| Formula | Case | Functional | Remark | Ionization potential [eV] |
|---|---|---|---|---|
| WSe2 (tungsten(IV) selenide) | atomically thin sheet, two monolayers in the same orientation, selenium above selenium | rev-vdW-DF2 | - | 5.30 |
| CuI | sheet | HSE03 | - | 5.42 |
| NiBr2 | sheet, two layers, turned 180°, Br over a deeper Br | LDA | - | 6.03 |
| MoTe2 | sheet, two layers, turned 180°, Te over a hollow | PBE+D3(BJ) | - | 4.80 |
| PtO2 | sheet, two layers, turned 180°, O over a deeper O | vdW-DF-C09 | doubtful | 7.10 |
| InGaSSe | atomically thin sheet, two monolayers stacked with a 180° twist, selenium above gallium | PBE+D3(BJ) | - | 5.88 |
| GaTe | sheet, two layers, turned 180°, Te over Ga | PBE+D3(BJ) | - | 4.89 |
| Cd2AsI | sheet, two layers, parallel, I over a hollow | PBE+D3(BJ) | doubtful | 4.17 |